Task: estimate the HSE result for Pd substituting for Au (site 4 of 4) in Ca3Au8Si3 (P-1) (1 in 16) (remark: doubtful: it includes the strain energy of another functional's geometry).
Answer: substitution energy E_sub -0.97 eV